DFT results

Within PET-OMat-S (machine-learned potential), hexagonal Al2FeNb6 (space group P-62m) is found to have a Hill-averaged shear modulus GH of 67.64 GPa, an E_Hill of 178.6 GPa, an elastic stiffness constant C11 of 258.9 GPa, an elastic stiffness constant C12 of 95.84 GPa, an elastic stiffness constant C13 of 141.3 GPa and an elastic stiffness constant C33 of 217.7 GPa.

tetragonal Pd4MnTi3 (space group P4/mmm) (-0.8% biaxial strain in the (001) plane) was studied in PET-OMat-S (machine-learned potential), where its strain energy Es equals 0.739 meV atom⁻¹ and its avg. in-plane stress (+ = tension) equals -0.968 GPa.